- TiVGe in #139: LDA (remark: doubtful: it includes the strain energy of another functional's geometry) energy of formation -0.6 eV/atom